Simulation summary

amorphous HfO2 with 6.7 OH per nm², reaction OctPO3H2 → C8H18O3P* + H* (by O-H scission; OctPO3H2 = octylphosphonic acid), 2.39 nm² cell | optB88-vdW//r2SCAN+rVV10 (remark: not checked against measurements; one patch of a glass that a learned potential made) | energy of the adsorbed products relative to the separated reactants -2.89 eV
Cu (111), bare, Co(CO)3(NO) adsorbed on a full inhibitor layer of butanethiol (bound by BuSH → C4H9S* + ½ H2; 6.1 per nm²), less one molecule per cell,, 1.48 nm² surface unit cell | transition-state theory on optB88-vdW//r2SCAN+rVV10 (remark: not checked against measurements; with estimated vibrations) | log10 of the rate constant for non-dissociative desorption in s⁻¹ at 150 °C 10.4 | log10 of the rate constant for non-dissociative desorption in s⁻¹ at 250 °C 11.6 | log10 of the rate constant for non-dissociative desorption in s⁻¹ at 350 °C 12.4
α-cristobalite SiO₂(101) slab terminated with chlorine at 4.9 atoms/nm², MoCl5 adsorbed, 1.63 nm² surface unit cell | transition-state theory on optB88-vdW//r2SCAN+rVV10 (remark: not checked against measurements) | log10 of the rate constant for non-dissociative desorption in s⁻¹ at 150 °C 11.9 | log10 of the rate constant for non-dissociative desorption in s⁻¹ at 250 °C 12.9
TiN (100), bare, reaction Ru(tmm)(CO)3 → Ru(tmm)(CO)2* + CO* (Ru(tmm)(CO)3 = tricarbonyl(trimethylenemethane)ruthenium) at a full inhibitor layer of phenylphosphonic acid (bound by PhPO3H2 → PC6H6O3* + ½ H2; 4.5 per nm²), 1.78 nm² slab cell, gas phase at 10 Pa | transition-state theory on rev-vdW-DF2//r2SCAN+rVV10 (remark: not checked against measurements; from a constrained structure, not a true saddle; its electronic state is in doubt; with estimated vibrations) | Arrhenius activation energy of the reaction from the adsorbed state at 250 °C 4.53 eV | decadic logarithm of the rate coefficient in s⁻¹ for reaction out of the adsorbed state at 250 °C -32.4
W (110), bare, Mo(CO)6 adsorbed on a full inhibitor layer of trimethoxy(phenyl)silane (bound by SiPh(OMe)3 → SiC9H13O3* + ½ H2; 1.3 per nm²), less one molecule per cell,, 1.48 nm² surface unit cell | optB88-vdW//r2SCAN+rVV10 (remark: not checked against measurements; the adsorbed molecule has taken so much charge that it has all but reacted) | adsorption energy of the intact molecule, negative when bound -4.31 eV
amorphous Si3N4 with 4.3 NH2 and 4.3 NH per nm², tetrakis(dimethylamido)hafnium adsorbed on a full inhibitor layer of 1,2-ethanedithiol (bound by ethanedithiol + NH2* → C2H5S2* + NH3; 3.4 per nm²), less one molecule per cell,, 1.16 nm² cell | transition-state theory on rev-vdW-DF2//r2SCAN+rVV10 (remark: not checked against measurements; one patch of a glass that a learned potential made; the reference layer relaxed to a lower form; the slab has a lower form; with estimated vibrations) | log10 of the rate constant for non-dissociative desorption in s⁻¹ at 150 °C 11.8
Ru (0001), bare, reaction Ru(EtCp)2 → C14H17Ru* + H* (by C-H scission; Ru(EtCp)2 = bis(ethylcyclopentadienyl)ruthenium) at a full inhibitor layer of FC6H4NH2 (bound by FC6H4NH2 → C6H5NF* + ½ H2; 2.5 per nm²), 1.57 nm² surface unit cell | rev-vdW-DF2//r2SCAN+rVV10 (remark: not checked against measurements) | saddle-point energy relative to the isolated reactants 0.69 eV | barrier height measured from the adsorbed state 1.44 eV | change in transition-state energy due to the inhibitor (inhibited − uninhibited, most favorable site on each) 2.52 eV | energy of the adsorbed products relative to the separated reactants -0.14 eV